Simulation summary

- NaBa2O [Cmme, #67]: DFT (PBE) net magnetic moment 0.0 μB/atom
- cubic perovskite CsCaF3 [Pm-3m, #221]: r2SCAN+rVV10 density 4.22 g/cm³, energy above competing phases -12 meV/atom, cohesive energy 4.92 eV/atom
- Cs3Cl3F4 [I4/mcm, #140]: r2SCAN meta-GGA formation energy -1.9 eV/atom
- SrGeTe3 [R-3, #148]: r2SCAN+rVV10 volume 35 Å³/atom
- CsNbCl6 [R-3, #148]: r2SCAN+rVV10 formation energy -1.9 eV/atom
- Nd3C18Se2F5 [P1, #1]: r2SCAN+rVV10 formation energy -1.3 eV/atom
- Ca3Pt11B4 [P6/mmm], no spin: r2SCAN meta-GGA density 13.76 g/cm³, cohesive energy 5.90 eV/atom, states at Fermi level 0.28 per eV per atom
- MgP4 [P21/c, #14], gap: HSE06, wavelength: 589, thickness: 500: r2SCAN with independent particles and HSE06's gap spread of the onset of absorption between polarisations 0.55 eV, absorption coefficient at 589 nm 2.01 per μm, limiting solar efficiency of a film 500 nm thick 18.9 %, electronic permittivity by independent particles 8.85
- Rb3VTe4 [I-43m, #217]: HSE06 hybrid DFT calculated band gap 1.5 eV
- KMo3Te3F [P63/m, #176]: r2SCAN+rVV10 net magnetic moment 0.0 μB/atom
- Ni3Mn4O8 [R-3m, #166]: r2SCAN+U density 5.56 g/cm³, energy above competing phases 41 meV/atom
- Zr2Co2BiSb [P-4m2, #115]: r2SCAN+rVV10 calculated band gap 1.2 eV
- Ca2CoO4 [I4/mmm]: r2SCAN meta-GGA (remark: the magnetic order is undecided) largest atomic moment 1.55 μB, magnetisation 0.00 T, size of the spin polarisation at Fermi level 0.0 %, lead of parallel spins over the best other order 0.0 meV per magnetic atom
- CsCdSbS3 [Ama2, #40]: HSE06 hybrid DFT calculated least direct gap 3.45 eV
- BaMnN2 [Cmce, #64]: PBEsol+DMFT at 600 K magnetic ions' share of the states at the poorer edge of the gap by DMFT, taken as 0 if there is no gap or a wide band sets it 0.0 %
- MnFeO2(OH)2 [P21, #4]: r2SCAN+U spin polarisation of a current along its best direction 0.0 %, largest altermagnetic splitting 0.00 eV, mean altermagnetic splitting 0.000 eV, lead of the best altermagnetic order over the best other -31.2 meV per magnetic atom
- Sr3Bi2Fe2O9 [Imm2, #44]: r2SCAN meta-GGA density 6.45 g/cm³, energy above competing phases 49 meV/atom, cohesive energy 4.91 eV/atom, states at Fermi level 0.20 per eV per atom
- hexagonal ZnIn2S4 [P63mc, #186]: DFT (PBE) net magnetic moment 0.0 μB/atom
- K2CuF5 [P4/mmm]: r2SCAN meta-GGA formation energy -2.4 eV/atom
- LiMnCrF6 [P-31c, #163]: r2SCAN+U largest atomic moment 4.30 μB, magnetisation 0.23 T, lead of parallel spins over the best other order -3.1 meV per magnetic atom; vs experiment: LiMnCrF6 (phase not stated): saturation moment per atom 0.456 μB (4.2 K)
- Y2NiPd3In2 [P-4m2, #115]: r2SCAN meta-GGA density 8.72 g/cm³, energy above competing phases 59 meV/atom, cohesive energy 4.48 eV/atom, states at Fermi level 0.52 per eV per atom
- N2IO6Br [P1, #1]: rev-vdW-DF2 formation energy -0.2 eV/atom
- Hf2NiAl3 [R-3m, #166]: r2SCAN meta-GGA cohesive energy 5.27 eV/atom
- ErSF [P4/nmm, #129]: DFT (PBE) formation energy -3.0 eV/atom